Computed values

RPBE//rev-vdW-DF2 predicts that atomic Al adsorbed on Al-terminated θ-CuAl2(001) (remark: the same calculation in rev-vdW-DF2 missed its lab check) has a formation energy relative to Al(s) of 0.04 eV. r2SCAN+rVV10//rev-vdW-DF2 predicts that CCHCHCHCC* on the Mo/N-terminated β-Mo2N(001) surface (remark: the same calculation in rev-vdW-DF2 missed its lab check) has a formation energy relative to CH4(g) and H2(g) of 6.63 eV. r2SCAN+rVV10//rev-vdW-DF2 predicts that Mo(CH2CHCH2)(CO)2 adsorbed on Mo(111) (remark: the same calculation in rev-vdW-DF2 missed its lab check) has a formation energy taking Mo(s), CH4(g), H2O(g) and H2(g) as the reference states of 3.40 eV. DD-PBE0 predicts that a self-trapped hole center in the peroxide configuration (q = +2) in amorphous In-Ga-Zn oxide (2:3:1 cation ratio) (on atoms within a few Å of an O site at the top of the valence band, originally bonded to Zn at 1.90 Å, Zn at 1.92 Å, In at 2.07 Å, Fermi level at the conduction band minimum, against the perfect film) (remark: a learned potential made the glass; not checked against measurements, and a related check on crystals missed; one site in one model) has a defect formation energy E^f[X^q] for q = +2 of 4.15 eV. optB88-vdW//rev-vdW-DF2 gives TiHNF on the mixed nitrogen/titanium-terminated TiN (100) surface (remark: the same calculation in rev-vdW-DF2 missed its lab check) a formation energy taking Ti(s), HF(g), NH3(g) and H2(g) as the reference states of -2.89 eV. RPBE//rev-vdW-DF2 predicts that CH3CH(CH3)O on the Al-terminated (110) surface of Al3Ti (remark: the same calculation in rev-vdW-DF2 missed its lab check) has a formation energy relative to CH4(g), H2O(g) and H2(g) of 1.75 eV. rev-vdW-DF2 gives surface-bound SiHCl2 on PtSi (011) in the b < a < c axis setting, Si-terminated (remark: this method missed its lab check) a formation energy relative to HCl(g), SiH4(g) and H2(g) of -2.63 eV. HSE06 predicts that a water interstitial (H2O or 2 OH) in a-InGaZnO4 (low density, 5.53 g cm⁻³) (at a site beside a void where it rests at charge 0 as two hydroxyls, with O bonded to In at 2.14 Å, In at 2.21 Å, In at 2.26 Å, and O bonded to In at 2.14 Å, In at 2.20 Å, Fermi level at the conduction band minimum, against water vapour) (remark: a learned potential made the glass; not checked against measurements, and a related check on crystals missed; without dispersion; one site in one model) has a defect formation energy E^f[X^q] for q = 0 of -1.28 eV. HISS predicts that F on O's site in amorphous In-Ga oxide (In:Ga = 1:2) (at an O site originally bonded to Ga at 1.85 Å, In at 2.12 Å, In at 2.19 Å, Ga at 2.21 Å, Fermi level at the conduction band minimum, against ½F2 and ½O2) (remark: a learned potential made the glass; not checked against measurements; one site in one model) has a defect formation energy E^f[X^q] for q = +1 of 0.17 eV. rev-vdW-DF2 gives Ta(NH3)Cl2* on the N-terminated ε-TaN(10-11) surface (remark: this method missed its lab check) a formation energy taking Ta(s), HCl(g), NH3(g) and H2(g) as the reference states of -4.83 eV. DD-PBE0 predicts that interstitial H in amorphous In-Ga-Zn oxide (In:Ga:Zn = 4:2:3) (mean over sites, Fermi level at the conduction band minimum, against ½H2) (remark: a learned potential made the glass; not checked against measurements) has a defect formation energy E^f[X^q] for q = +1 of -0.46 eV and a defect formation energy ΔE_f(q = -1) with q = -1 limited to hydride geometries of 0.84 eV. r2SCAN gives an O vacancy near the interface of amorphous HfO2 on amorphous InGa3Zn2O8 (1.7 Å into the amorphous InGa3Zn2O8 from interface 2, at a site bonded to 2 Ga + 1 In + 1 Zn, Fermi level at the VBM of amorphous InGa3Zn2O8, against O2 molecules) (remark: one site in one model; a nearby site is lower; a lower state of another sort isn't counted; not converged with the cell's size; a lower structure may be missing; not checked against measurements) an E^f (q = +2) of -0.05 eV.